According to r2SCAN, HgBaS₂ (Pmc2₁) has a r2SCAN electronic dielectric constant of 6.13. According to r2SCAN+rVV10, vacancy-ordered double perovskite thallium hexachlorozirconate has a magnetic moment per atom of 0.00 Bohr magnetons per atom. At the r2SCAN level, CuNi2O4 (Cmmm) shows an atomic volume of 9.6 Å^3/atom. According to PBEsol, Al₂PdMo₂B₂ (Cmmm) has an atomic volume of 11.8 Å^3/atom.